Computed values

hybrid DFT (HSE06) gives PtSnMoS$_6$ (P3m1) a calculated bandgap of 0.00 eV.
DFT (LDA) predicts that Cr$_2$Ga$_2$SeS$_5$ (Cm) (spin-polarized, FM) has an E$_{form}$ of -0.75 eV/atom.
revTPSS gives KTlCdSnTe$_4$ (I222) a hole conductivity effective mass (directional harmonic mean) of 0.628 m_0.
r2SCAN-L predicts that hcp Rh (remark: doubtful: it includes the strain energy of another functional's geometry) has an E − E$_{fcc}$ of 40.41 meV per atom.
MACE-MPA-0 (machine-learned potential) gives CrPd$_5$Te (P4/mmm) (under 8 GPa) an atomic volume of 16.2 Å^3/atom.
LDA+SOC predicts that Zr$_2$WAl$_2$ (P4/mbm) has an atomic volume of 17.7 Å^3/atom.
optB86b-vdW gives CrMo3C2N2 (P-6m2) an atomic volume of 9.7 Å^3/atom.
DFT (r2SCAN) predicts that ZrCrW (P-4m2) has a density of 10.78 g cm⁻³, an average distance from each atom to its closest neighbor of 2.670 angstrom, a lattice parameter a of 5.251 angstrom, a unit cell dimension c of 7.309 angstrom and a mean Zr-site bond distance (CN = 16) of 3.097 angstrom.
hybrid DFT (HSE06) predicts that KInI3 (R3) has a density of 3.877 g cm⁻³, an average distance from each atom to its closest neighbor of 3.109 angstrom, a lattice parameter a of 8.538 angstrom, a unit cell dimension c of 21.77 angstrom and an avg. 1NN shell distance (I site) of 2.947 angstrom.
DFT (PBEsol) predicts that HfTi$_3$SiC$_2$ (Cmcm) has a Debye temperature Θ$_D$ from the average sound velocity of 579.3 K.
When Ga0.5In0.5As (alloy, F-43m) is measured, the band gap is 0.75 eV. GW (G0W0 from HSE06) predicts that CuPt-ordered InGaAs2 (R3m) has a calculated minimum direct band gap of 0.707 eV and a median photon energy of the optical transitions of 4.522 eV.
DFT (LDA) gives CdIrNiGa (F$\bar{4}$3m) (remark: without LO-TO splitting) a highest Γ-point phonon frequency of 211 cm^-1.
EAM (force field) predicts that TiTaNiCu$_2$ (P4/nmm) ((110) in-plane biaxial strain of -1.2%) (remark: doubtful: it relaxed to a cell whose proportions differ from the given one's by over 8%) has an atomic volume of 13.9 Å^3/atom.
r2SCAN+rVV10 predicts that BaAu$_3$Si (P4/nmm) has an E$_{form}$ of -0.59 eV/atom.
hybrid DFT (HSE06) predicts that InAlWO₆ (P3̄1c, #163) ((112̄0) in-plane biaxial strain of +2.4%) has a calculated bandgap of 3.91 eV.
DFT (r2SCAN) gives Cr4Al3 (I4/mmm) (+1.6% biaxial strain in the (001) plane, other dimensions held) (remark: doubtful) a N(E) within ~0.2 eV of E$_F$ of 0.357 states/eV per atom, a spin polarization near the Fermi level of 55.62 %, a maximum spin magnetic moment on a single atom of 2.410 Bohr magnetons, a strain-induced change in total energy of 43.49 meV per atom and an average of the two in-plane principal stresses (tension taken as positive) of 5.890 GPa.
DFT (r2SCAN) gives Sc2SbSe (R-3m) a N(E) within ~0.2 eV of E$_F$ of 0.477 states/eV per atom, an average electron speed at the Fermi level of 4.982 10⁵ m/s, a VRH shear modulus G of 47.09 GPa, an aggregate Young's modulus Y (VRH) of 117.1 GPa, an elastic stiffness constant C$_{11}$ of 132.1 GPa and an elastic stiffness constant C$_{12}$ of 38.18 GPa.
hybrid DFT (HSE06) gives Hf$_2$TiS$_6$ (P$\bar{3}$1m) a calculated minimum direct band gap of 2.038 eV.
mBEEF gives C$_{11}$H$_7$AuIN (P$\bar{1}$) (under 2 GPa) a calculated bandgap of 2.67 eV.
PET-OMat-S (machine-learned potential) predicts that Si$_3$CoPt$_4$ (C2/m) has a VRH shear modulus G of 55.02 GPa, an aggregate Young's modulus Y (VRH) of 148.6 GPa, a Voigt-Reuss-Hill Poisson ratio ν$_{VRH}$ of 0.350, an aggregate compressional wave velocity V$_P$ of 4.230 km s⁻¹, a speed of sound (shear waves, polycrystal) of 2.033 km s⁻¹ and a Debye temperature Θ$_D$ from the average sound velocity of 279.7 K.
rev-vdW-DF2 gives Se$_2$S (C2) (remark: doubtful: it relaxed to a cell whose proportions differ from the given one's by over 8%) a bulk modulus B$_0$ of 22 GPa.
DFT (r2SCAN) predicts that ordered CdS₀.₂Se₀.₂Te₀.₆ (Cm) ((001) in-plane biaxial strain of +1.5%) has a calculated minimum direct band gap of 0.851 eV.
r2SCAN+rVV10 gives CuMn$_2$InTe$_4$ (I$\bar{4}$2m) a maximum spin magnetic moment on a single atom of 4.338 Bohr magnetons.
DFT (LDA) predicts that GdSn$_3$ (P4/mmm) has a magnetic moment per atom of 0.00 Bohr magnetons per atom.